scalar-relativistic r2SCAN predicts that the isolated neutral Zn–Tc diatomic system (lowest electronic state found, head-on collision, by centre-of-mass energy) (remark: not checked against measurements) has a closest-approach distance at 300 eV of 0.826 Å, a closest-approach distance at 1000 eV of 0.610 Å and a closest-approach distance at 3000 eV of 0.4355 Å.
scalar-relativistic LDA gives the isolated neutral Ca–Rh diatomic system (lowest electronic state found, head-on collision, by centre-of-mass energy) (remark: not checked against measurements) a closest-approach distance at 1 eV of 1.565 Å, a closest-approach distance at 3 eV of 1.516 Å, a closest-approach distance at 10 eV of 1.402 Å, a closest-approach distance at 30 eV of 1.237 Å, a closest-approach distance at 100 eV of 1.009 Å and a closest-approach distance at 300 eV of 0.800 Å.
scalar-relativistic Hartree-Fock predicts that an isolated pair of neutral Pd and Tl atoms (lowest electronic state found, head-on collision, by centre-of-mass energy) (remark: not checked against measurements) has a closest-approach distance at 1000 eV of 0.755 Å and a closest-approach distance at 3000 eV of 0.555 Å.
scalar-relativistic ωB97M-V gives the isolated neutral Cl–Ir diatomic system (lowest electronic state found, head-on collision, by centre-of-mass energy) (remark: not checked against measurements) a closest-approach distance at 300 eV of 0.833 Å, a closest-approach distance at 1000 eV of 0.599 Å and a closest-approach distance at 3000 eV of 0.423 Å.
scalar-relativistic ωB97M-V predicts that the isolated neutral Ga–Ge diatomic system (lowest electronic state found, head-on collision, by centre-of-mass energy) (remark: not checked against measurements) has a closest-approach distance at 1 eV of 1.829 Å, a closest-approach distance at 3 eV of 1.712 Å, a closest-approach distance at 10 eV of 1.500 Å, a closest-approach distance at 30 eV of 1.265 Å, a closest-approach distance at 100 eV of 1.006 Å and a closest-approach distance at 300 eV of 0.798 Å.
scalar-relativistic PBE0 predicts that the isolated neutral Ca–Os diatomic system (lowest electronic state found, head-on collision, by centre-of-mass energy) (remark: not checked against measurements) has a closest-approach distance at 300 eV of 0.843 Å, a closest-approach distance at 1000 eV of 0.619 Å and a closest-approach distance at 3000 eV of 0.4395 Å.
scalar-relativistic r2SCAN gives an isolated pair of neutral B and Ni atoms (lowest electronic state found, head-on collision, by centre-of-mass energy) (remark: not checked against measurements) a closest-approach distance at 1 eV of 1.223 Å, a closest-approach distance at 3 eV of 1.165 Å, a closest-approach distance at 10 eV of 1.038 Å, a closest-approach distance at 30 eV of 0.871 Å, a closest-approach distance at 100 eV of 0.677 Å and a closest-approach distance at 300 eV of 0.501 Å.
scalar-relativistic PBE0 predicts that the isolated neutral B–Hg diatomic system (lowest electronic state found, head-on collision, by centre-of-mass energy) (remark: not checked against measurements) has a closest-approach distance at 1000 eV of 0.4311 Å and a closest-approach distance at 3000 eV of 0.2816 Å.
scalar-relativistic PBE0 gives the isolated neutral Ca–Cs diatomic system (lowest electronic state found, head-on collision, by centre-of-mass energy) (remark: not checked against measurements) a closest-approach distance at 1000 eV of 0.611 Å and a closest-approach distance at 3000 eV of 0.4205 Å.
scalar-relativistic LDA gives an isolated pair of neutral Br and Os atoms (lowest electronic state found, head-on collision, by centre-of-mass energy) (remark: not checked against measurements; lacks spin-orbit coupling, which matters here) a closest-approach distance at 1 eV of 1.761 Å, a closest-approach distance at 3 eV of 1.706 Å, a closest-approach distance at 10 eV of 1.581 Å, a closest-approach distance at 30 eV of 1.396 Å and a closest-approach distance at 100 eV of 1.154 Å.
scalar-relativistic PBE0 gives an isolated pair of neutral O and Te atoms (lowest electronic state found, head-on collision, by centre-of-mass energy) (remark: not checked against measurements) a closest-approach distance at 1000 eV of 0.4725 Å and a closest-approach distance at 3000 eV of 0.3052 Å.
scalar-relativistic CCSD(T) gives the isolated neutral Br–Hf diatomic system (lowest electronic state found, head-on collision, by centre-of-mass energy) (remark: not checked against measurements; lacks spin-orbit coupling, which matters here; less sure, as one determinant describes the pair poorly) a closest-approach distance at 1 eV of 1.868 Å and a closest-approach distance at 3 eV of 1.804 Å.
scalar-relativistic MP2 gives the isolated neutral Pb–Bi diatomic system (lowest electronic state found, head-on collision, by centre-of-mass energy) (remark: not checked against measurements) a closest-approach distance at 300 eV of 1.094 Å.
scalar-relativistic MP2 gives the isolated neutral C–Ar diatomic system (lowest electronic state found, head-on collision, by centre-of-mass energy) (remark: not checked against measurements) a closest-approach distance at 1 eV of 1.816 Å, a closest-approach distance at 3 eV of 1.496 Å, a closest-approach distance at 10 eV of 1.204 Å, a closest-approach distance at 30 eV of 0.977 Å, a closest-approach distance at 100 eV of 0.743 Å and a closest-approach distance at 300 eV of 0.510 Å.
scalar-relativistic CCSD(T) predicts that an isolated pair of neutral Mg and Sn atoms (lowest electronic state found, head-on collision, by centre-of-mass energy) (remark: not checked against measurements) has a closest-approach distance at 3000 eV of 0.3524 Å.
scalar-relativistic r2SCAN gives an isolated pair of neutral Nb and Cs atoms (lowest electronic state found, head-on collision, by centre-of-mass energy) (remark: not checked against measurements) a closest-approach distance at 1000 eV of 0.711 Å and a closest-approach distance at 3000 eV of 0.509 Å.